First-principles data

TaIrNiZn (I-4m2), copper at the iridium position, 1/8 substitution
functional: r2SCAN+rVV10
remark: doubtful: it includes the strain energy of another functional's geometry
substitution energy E_sub: 1.84 eV

Zr2Ta2MoC5 (C2/m), P substituting for C (next to 6 Ta), 1 in 15
functional: r²SCAN
substitution energy E_sub: 1.44 eV

2H-CuAlO2, indium at the copper position, 1/8 substitution
functional: HSE06
remark: doubtful: it includes the strain energy of another functional's geometry
substitution energy E_sub: 1.50 eV

TiPt6Ga (P4/mmm), gold at the platinum position (next to 2 Ga, 8 Pt and 2 Ti), 1/24 substitution
functional: PET-OMat-S (machine-learned potential)
substitution energy E_sub: 0.70 eV

CdS (Cm), mercury at the cadmium position (site 6 of 6), 1/18 substitution
functional: LDA
remark: doubtful: it includes the strain energy of another functional's geometry
substitution energy E_sub: 0.87 eV

zincblende ZnSe (F-43m), tellurium at the selenium position, 1/16 substitution
functional: PBEsol
substitution energy E_sub: 0.67 eV

Sc2Ir3Rh3B4 (P2/m), cobalt at the rhodium position (site 1 of 3), 1/6 substitution
functional: MACE-MPA-0 (machine-learned potential)
substitution energy E_sub: 0.47 eV

Ta4MoS3Se7 (Cm), N substituting for S (site 1 of 3), 1 in 9
functional: r2SCAN+D3(BJ)
substitution energy E_sub: 1.63 eV